Simulation summary

According to DFT (r2SCAN), a neutral Al-site vacancy (V_Al) (site 1 of 2) in Al3 C3 Hf4 Ta2 (C2/c) (24-atom simulation cell, with respect to the elemental phases) has a ΔEf of 3.17 eV.
At the DFT (r2SCAN) level, a neutral Al-site vacancy (V_Al) (site 2 of 3) in ordered Ga₀.₅Al₀.₅As (P1) (24-atom simulation cell, with respect to the elemental phases) (remark: doubtful) shows a ΔEf of 4.16 eV.
At the DFT (PBEsol) level, a neutral C interstitial in Ba2LaTi2O7 (I4/mmm) (24-atom cell, from the pure elements) shows a ΔEf of 3.61 eV.
At the hybrid DFT (HSE06) level, a neutral Pb vacancy (next to 1 As and 5 I) in Pb4AsI5 (P-1) (30-atom cell, from the pure elements) (remark: doubtful: it includes the strain energy of another functional's geometry) shows a ΔEf of 2.48 eV.